Hf2TiSe3Te3, 2D slab, +1% equibiaxial in-plane strain / PBEsol / E_vac − E_F 4.98 eV
ordered In0.25Al0.75Sb (Amm2, #38), +2% uniaxial strain parallel to [001] / HSE06@PBE / calculated E_g 1.25 eV
Zn2NBr, 2D slab, -2% equibiaxial in-plane strain / PBEsol+SOC (remark: doubtful) / ionization potential (IP) 4.11 eV
LaYAl2O6 (I-42m, #121), +0.8% uniaxial strain parallel to [100] / HSE06 / calculated min. direct gap 5.217 eV
ordered CdS0.5Se0.5 (P3m1, #156), biaxially strained by -1% in the (0001) plane / PBEsol / hole effective mass m_h* harmonically averaged over directions 0.215 m₀ / strain-induced change in total energy 1.549 meV/atom / average in-plane stress (σ_xx + σ_yy)/2 (tensile > 0) -0.911 GPa
InGaZnO4 (R3m), -3.6% uniaxial strain along [0001] / BLYP / average volume per atom 12.5 A^3/atom
Sc2AlN3 (Immm, #71) / LDA / G_VRH 167.4 GPa / Hill-averaged Young's modulus 405.3 GPa
ordered MoS1.5Se0.5, 2D slab, +2% equibiaxial in-plane strain / PBEsol (remark: doubtful) / electron affinity (EA) 4.54 eV
LiCrIrO4 (P4322, #95) / r2SCAN / magnetic moment 0.00 μB per atom
TiSiC2 (P3m1, #156) / PBEsol / E_form -0.13 eV atom⁻¹
Mg2GeO2S2 (Cm, #8), +2.4% (001) biaxial strain, out-of-plane dimension fixed / MACE-MPA-0 (machine-learned potential) / strain-induced change in total energy 7.332 meV/atom / average in-plane stress (σ_xx + σ_yy)/2 (tensile > 0) 2.929 GPa
MnSe (R-3m, #166), +2% (11-20) biaxial strain, out-of-plane dimension fixed / SevenNet-0 (machine-learned potential) / maximum phonon frequency at Γ (simulation cell) 189.1 cm^-1 / strain-induced change in total energy 7.833 meV/atom / average in-plane stress (σ_xx + σ_yy)/2 (tensile > 0) 2.995 GPa
Si6C5Ge (Cm, #8), +0.8% uniaxial strain parallel to [001] / PBEsol / unit-cell parameter a 14.14 Å / b-axis lattice constant 3.118 Å / c-axis length 6.542 Å / mass per unit volume 3.564 g/cm³ / average distance from each atom to its closest neighbor 1.927 Å / smallest first-neighbour distance of carbon 1.883 Å
ordered Ti0.5Hf0.5Se2 (P-6m2, #187) / PBE+D3(BJ) / mass per unit volume 6.625 g/cm³ / average distance from each atom to its closest neighbor 2.626 Å / unit-cell parameter a 3.551 Å / c-axis length 12.45 Å / Hf-site bond length averaged over the 6 nearest neighbours 2.662 Å
Cr3TaCN3 (P3m1, #156), -1.6% uniaxial strain parallel to [0001] / PBEsol / ⟨ε_⊥⟩ 0.416 %
ZrTiSn2S8 (C2/m) / PBEsol (remark: doubtful: the gap is so narrow that the bands may be crossed or inverted) / calculated min. direct gap 0.091 eV
V2SeP (P-6m2, #187) / PBEsol / E_form -0.77 eV atom⁻¹
TaNbO5 (Pm, #6) / PBE (remark: doubtful) / hole effective mass m_h* harmonically averaged over directions 2.244 m₀
Fe2PtNi (R-3m) / PBEsol / mass per unit volume 12.29 g/cm³ / average distance from each atom to its closest neighbor 2.515 Å / unit-cell parameter a 2.615 Å / c-axis length 25.02 Å / Pt-site bond length averaged over the 12 nearest neighbours 2.642 Å
Ru2IrNiSi8 (P2/m, #10) / LDA / calculated E_g 0.00 eV
hcp Zn (P63/mmc, #194), -2% uniaxial strain parallel to [0001] / PET-OMat-S (machine-learned potential) / wavenumber of the lowest-lying optical phonon at the Brillouin zone centre (negative if imaginary) 70.97 cm^-1
Sc2GaAlO6 (R3) / HSE06 / calculated E_g 6.21 eV
SbTe2 (P-3m1) / r2SCAN / calculated E_g 0.00 eV
HfWO5 (I4mm), at 9 GPa / PBEsol / calculated E_g 1.70 eV